First-principles data

[HSE06 ΔSCF on r2SCAN+rVV10 geometries] pristine wurtzite ZnO(10-10), C atom (in C2H6N; bonded to 3 H and N; C-N 1.45 Å) of the adsorbed product of the step Hf(NMe2)4 → Hf(NMe2)3* + NMe2*, at a coverage of 0.75/nm² (remark: its lab check passed, but had no case like this; the product may have lower forms): core-level C 1s binding energy (from the vacuum level of the adsorbate-free surface, calibrated to one measured line) = 289.85 eV
[BEEF-vdW on rescaled rev-vdW-DF2 geometries] Al in place of one Ni atom 4.2 Å below the Al/Ni-terminated NiAl(110) surface (remark: the same calculation in rev-vdW-DF2 missed its lab check on pure metals): substitution energy (Al taken from solid Al, Ni returned to ferromagnetic solid Ni) = 1.66 eV
[DD-r2SCAN] zinc-blende GaAs, O_As-Cu_Ga, lowest-energy configuration for each charge state: relaxation volume (charge -1, Fermi level at the valence band top) = -20.6 Å³, relaxation volume (charge -1, Fermi level at the conduction band bottom) = -38.7 Å³, slope of the formation energy with tensile biaxial strain in the (001) plane (charge -1, Fermi level at the valence band top) = 110 meV/%, slope of the formation energy with tensile strain under uniaxial stress along [110] (charge -1, Fermi level at the valence band top, minimum over orientations) = 30 meV/%, slope of the formation energy with tensile strain under uniaxial stress along [110] (charge -1, Fermi level at the valence band top, maximum over orientations) = 78 meV/%
[r2SCAN+rVV10] wurtzite Al0.75Sc0.25N with Si on 6.25% of the cation sites and compensating vacancies on 2.08% of the cation sites, (0001) film at 0% biaxial strain, one quasi-random Al32Sc12Si3N48 cell (remark: not checked against measurements): longitudinal sound speed along c at open circuit = 9.26 km/s